We ran rev-vdW-DF2 on Y$_4$Si$_3$Ge$_5$ in C2, monoclinic (remark: doubtful: it includes the strain energy of another functional's geometry) and found that its energy of mixing from YSi2 and YGe2 in the I41/amd structure is 26.54 meV/atom.